Calculated properties

| formula | space group | theory | result |
|---|---|---|---|
| SrRh2Ga2 | Cmme | LDA | density of states within about 0.4 eV of the Fermi level 0.410 states/eV per atom |
| CaLa2RhS5O | P1 | r2SCAN | volume 21 Å³ per atom |